Compound  Symmetry  Functional  Formation energy [eV per atom]  measured
1T-TiS₂  P3̄m1  r2SCAN+rVV10  -1.51  formation enthalpy = -407.1 kJ/mol (A (low-temperature solid), 298 K)
Ba4AuIn3  P4/mmm  r²SCAN  -0.57  -